DFT results

Within HSE06, orthorhombic Zn2BeO3 in #36 is found to have a theoretical E_gap of 3.98 eV. Within r2SCAN, YMn4In4Al4 in I4/mmm is found to have a shear modulus of elasticity of 52 GPa and a Young's modulus of elasticity of 128 GPa. Within MPB, on r2SCAN with the gap of HSE06, trigonal SrMg2Sb2 in #164 (remark: the shortest wavelength that was tried) is found to have a minimum wavelength for anomalous GVD in a waveguide of 913 nm. orthorhombic Ca2Ga2O5 in #46 was studied in r2SCAN, where its shear modulus of elasticity equals 69 GPa and its Young's modulus of elasticity equals 178 GPa.